Computed values

Calculations on orthorhombic SrAg2GaZn intermetallic [Imm2] with r2SCAN yield a density of 6.646 g/cm³, a mean distance to the nearest neighbour of 2.744 Å, a lattice constant a of 4.549 Å, a lattice constant b of 4.557 Å, a lattice constant c of 10.57 Å and a mean distance from the Zn site to its 4 nearest neighbours of 2.649 Å.